dicobalt hexacarbonyl tert-butylacetylene adsorbed on hydroxylated α-Al2O3(0001), with 15.3 bridging OH per nm² (intact molecule, surface coverage 0.73 nm^-2) was studied in r2SCAN+rVV10, where its deformation energy of the surface equals 0.04 eV, its deformation energy of the adsorbate equals 0.05 eV, its interaction energy of the deformed adsorbate and surface equals -1.12 eV and its nonlocal dispersion term of the adsorption energy equals -0.69 eV.
the transition state of the gas-phase silylation TiCl4 + Si2H6 → Ti(SiH3)Cl3 + SiH3Cl (singlet path) was studied in ωB97X-D3(BJ), where its Ti-Cl distance (breaking bond) equals 2.44 Å, its Ti-Cl Mayer bond order (breaking bond) equals 0.61, its Si-Si distance (breaking bond) equals 2.63 Å, its Si-Si Mayer bond order (breaking bond) equals 0.43, its Ti-Si distance (forming bond) equals 2.56 Å and its Ti-Si Mayer bond order (forming bond) equals 0.72.
t-phase HfO2 (P42/nmc) with 12.5% Gd (cation-site basis) and 3.12% compensating O vacancies (O-site basis) (Hf28Gd4O62 SQS supercell, one configuration, matched to the polar phase's (111) plane at +2% biaxial strain, own lowest-energy orientation) was studied in r2SCAN (remark: not checked against measurements; the tetragonal cell is distorted, and is tetragonal only on average), where its mean optical permittivity equals 4.60.
the surface dissociation step CHNH* + * → HCN* + H* on Al/Co-terminated CoAl(110) was studied in harmonic transition-state theory on RPBE//rev-vdW-DF2 (remark: may include the slab's own magnetism), where its log10 of the forward rate constant in s⁻¹ (200 °C) equals 1.5, its log10 of the forward rate constant in s⁻¹ (300 °C) equals 3.6, its log10 of the forward rate constant in s⁻¹ (400 °C) equals 5.1 and its log10 of the backward rate constant in s⁻¹ (300 °C, per site at unit coverages) equals -1.0.
The 10 O atoms (those within 4 Å of the defect) at an O vacancy (charge +2; the missing O was bonded to 3 In and 1 Zn; nearest metals Zn at 1.7 Å, In at 2.6 Å, In at 2.7 Å, In at 2.8 Å and Zn at 3.2 Å) in a-InZnO (In:Zn = 1:3) was studied in r2SCAN (remark: not checked against measurements; a learned potential made the glass; includes a lasting rearrangement of the glass; without the cell's charged background, about 0.2 eV higher per unit of positive charge), where its mean initial-state O 1s binding-energy shift (relative to the same atoms without the defect) equals 0.13 eV.
a free-standing (011) film of 8 cation layers cut from polar orthorhombic (Pca21) ZrO2 (polar axis c, with 1 × (O replaced by N on the positive face and H⁺ added on the negative face) per 38 Å² cell) was studied in one-shot HSE06 on r2SCAN+rVV10 orbitals and geometries (remark: not checked against measurements; sensitive to the arrangement of H; the k-mesh can miss a band edge), where its ionisation energy (polarization's positive face) equals 6.57 eV, its ionisation energy (polarization's negative face) equals 6.36 eV, its electron affinity (polarization's positive face) equals 1.73 eV, its electron affinity (polarization's negative face) equals 1.52 eV and its calculated band gap (counting any surface states) equals 4.84 eV.
an adlayer of CO on Si-terminated PtSi(011) (axes b < a < c) (1.58 nm² cell) was studied in rev-vdW-DF2 (remark: at best metastable in rev-vdW-DF2; lies above a mixture of thinner and denser layers in rev-vdW-DF2), where its work function (10.1 per nm²) equals 5.53 eV and its mean Bader charge per adsorbate (10.1 per nm²) equals -0.53 e.
Within a mean-field microkinetic model on RPBE//rev-vdW-DF2 (worse than guessing on published processes), the ScI3/purge/Al(N(CH3)2)3/purge/H2/purge sequence for thermal ALD of Al3Sc on Al/Sc-terminated Al3Sc(111) (doses: 10 Pa for 2 s then 100 Pa for 10 s then 100 Pa for 10 s, with 5 s purges) (remark: this model missed its lab check; saturation is unsure, as dense layers rebuild the surface; no growth of Al3Sc; that may be false, as this functional puts deposition too far uphill) is found to have a net Al growth per cycle (400 °C) of 0.043 atoms/nm² and a net Sc growth per cycle (400 °C) of 0.021 atoms/nm².